Computed values

Ca3MgAs2N6 (No. 1)
functional: PBEsol+D3(BJ)
remark: doubtful: it includes the strain energy of another functional's geometry
Mg2AsN3–Ca2AsN3 mixing energy (Cmc21 endmembers as reference): 17.09 meV/atom